Formula & Space group & Method & Remark & Formation energy from the elements [eV atom⁻¹] \\
\hline
MgAl2TiO6 & R3 & DFT-PBEsol & - & -3.03 \\
IrAsSe & P2_13 & MACE-MPA-0 (machine-learned potential) & - & -0.51 \\
Ta2V2CN3 & Pmm2 & SCAN & doubtful: it includes the strain energy of another functional's geometry & -0.87 \\
Ba4SbI4Cl & Immm & DFT-PBEsol & - & -1.87 \\